r²SCAN+rVV10 run on cubic thallium tantalum selenide in I-43m, #217 finished: mean electron effective mass = 0.56 m_e
DFT-PBE run on orthorhombic In5ScN6 (indium scandium nitride) in Pmm2, #25 (remark: doubtful: the gap is so narrow that the bands may be inverted) finished: mean electron effective mass = 0.08 m_e
PBE+D3 run on trigonal Sn3S5Se in P3m1, #156, +1% uniaxial deformation along [11-20] finished: mean electron effective mass = 0.39 m_e
DFT-PBEsol run on monoclinic GaAl3N4 (gallium aluminum nitride) in Pm, #6 finished: mean electron effective mass = 0.27 m_e
vdW-DF-cx run on orthorhombic HfZr3O8 (hafnium zirconium oxide) in Pmm2, #25, biaxially strained by +2% in the (001) plane finished: mean electron effective mass = 0.78 m_e
DFT (LDA) run on monoclinic InAlGaN3 (indium aluminum gallium nitride) in Cm, #8 finished: mean electron effective mass = 0.18 m_e
PBE+D3(BJ) run on monoclinic InAlSe2 (indium aluminum selenide) in Cm, #8, -2% uniaxial deformation along [100] finished: mean electron effective mass = 0.24 m_e
PBE+D4 run on cubic LaAlO3 in Pm-3m, -1.5% uniaxial strain along [110] finished: mean electron effective mass = 0.54 m_e
DFT (LDA) run on trigonal TiSiC2 in P3m1, #156 finished: mean electron effective mass = 0.24 m_e
DFT-PBE run on Sn2LaTaO6 in C2/m finished: mean electron effective mass = 0.41 m_e
DFT-r2SCAN run on orthorhombic Ba2TiSnO6 (barium titanium tin oxide) in Pmm2, #25, +1.6% uniaxial deformation along [001] finished: mean electron effective mass = 0.39 m_e
DFT (LDA) run on monoclinic W2Mo2STe7 in Pm, #6, -2% uniaxial deformation along [100] (remark: doubtful) finished: mean electron effective mass = 0.50 m_e
DFT (LDA) run on trigonal GeSi2 in P3m1, #156 finished: mean electron effective mass = 0.26 m_e
DFT-PBEsol run on AlNO4 in P3221 finished: mean electron effective mass = 0.55 m_e
WC run on monoclinic InGaAl2O6 (indium gallium aluminum oxide) in Cm, #8 finished: mean electron effective mass = 0.29 m_e
DFT-PBE run on tetragonal Ag2FBr in P4/nmm, #129 (remark: doubtful) finished: mean electron effective mass = 0.28 m_e
revPBE run on HfSnSeS3, nanosheet, uniaxial strain εyy = +0.8%, y in-plane and ⊥ shortest lattice vector finished: mean electron effective mass = 0.35 m_e
r²SCAN+D3(BJ)-ATM run on orthorhombic aluminum orthoniobate in Pbcn, #60, biaxially strained by +2.4% in the (001) plane finished: mean electron effective mass = 1.12 m_e
PBE+D3(BJ) run on GeSi3O8 in C2, +2% biaxial strain in the (001) plane finished: mean electron effective mass = 0.62 m_e
DFT-PBEsol run on monoclinic Ga3B3N5As in Cm, #8, +1.6% uniaxial deformation along [100] finished: mean electron effective mass = 0.39 m_e
DFT-PBE run on rhombohedral yttrium sesquioxide in R-3c, #167, biaxially strained by -2.4% in the (11-20) plane finished: mean electron effective mass = 0.52 m_e
PBEsol+D3 run on rhombohedral GaAlPAs in R3m, #160 (remark: doubtful) finished: mean electron effective mass = 0.12 m_e
DFT-r2SCAN run on monoclinic SiGe5N8 in Pm, #6, under biaxial strain of +3% in the (001) plane, other dimensions fixed finished: mean electron effective mass = 0.26 m_e
DFT-PBE run on rhombohedral LiNb2AgO6 (lithium niobium silver oxide) in R32, #155 finished: mean electron effective mass = 0.59 m_e